First-principles data

1. RaCaTi2O6 (P4/mmm): HSE06 with spin-orbit coupling where it matters, over all directions electron band mass 0.72 mₑ
2. alpha-MnMoO4: r²SCAN+U+rVV10, without spin-orbit coupling, over all directions electron band mass 4.91 mₑ
3. Be4TeO7 (F-43m): r²SCAN electron band mass 0.35 mₑ
4. rhombohedral GeTe: r²SCAN, over all directions electron band mass 0.16 mₑ
5. paraelectric LiNbO3: r²SCAN+rVV10 electron band mass 0.66 mₑ
6. Ba3V2O8 (R-3m): r²SCAN, without spin-orbit coupling, over all directions electron band mass 2.63 mₑ
7. zircon ScVO4: r²SCAN+rVV10, without spin-orbit coupling, over all directions electron band mass 1.14 mₑ
8. chalcopyrite AgAlS2 (I-42d): r²SCAN+rVV10, without spin-orbit coupling, over all directions electron band mass 0.25 mₑ
9. pyrochlore Y2Ge2O7: HSE06 with spin-orbit coupling where it matters, over all directions electron band mass 0.35 mₑ
10. Ga3AlN4 (Pm): HSE06 with spin-orbit coupling where it matters, over all directions electron band mass 0.24 mₑ
11. SrCu2GeS4 (P3_121): r²SCAN electron band mass 0.44 mₑ
12. SrMg2N2 (P-3m1): r²SCAN, without spin-orbit coupling, over all directions electron band mass 0.39 mₑ
13. monoclinic Ga2S3 (Cc): r²SCAN, without spin-orbit coupling, over all directions electron band mass 0.30 mₑ
14. CdIn2S4 (Fd-3m): r²SCAN+rVV10, without spin-orbit coupling, over all directions electron band mass 0.15 mₑ [measured: electron mass 0.3 m_e (density-of-states, Seebeck effect)]
15. BeTe (F-43m): r²SCAN, without spin-orbit coupling, over all directions electron band mass 0.38 mₑ
16. AgNbO3 (Cmcm): HSE06 with spin-orbit coupling where it matters, over all directions electron band mass 0.45 mₑ
17. InTa7O19 (P-6c2): HSE06 with spin-orbit coupling where it matters, over all directions electron band mass 1.75 mₑ
18. In2S3 (R-3c): r²SCAN+rVV10, without spin-orbit coupling, over all directions electron band mass 0.11 mₑ
19. Tl2TeS4 (P2_1/c): r²SCAN+rVV10, without spin-orbit coupling, over all directions electron band mass 1.00 mₑ
20. NbGe38Sb7I8 (R3): r²SCAN, without spin-orbit coupling, over all directions electron band mass 1.86 mₑ
21. rock-salt ZnO: r²SCAN+rVV10 electron band mass 0.22 mₑ [measured: ZnO (P63mc): electron mass 0.27 m_e (mean value)]
22. AgZnGaTe3 (C2221): r²SCAN, without spin-orbit coupling, over all directions electron band mass 0.10 mₑ
23. Ca4ZnO5 (I4): r²SCAN+rVV10, without spin-orbit coupling, over all directions electron band mass 0.45 mₑ
24. Sr2MgTeO6 (C2/m): HSE06 with spin-orbit coupling where it matters, over all directions electron band mass 0.43 mₑ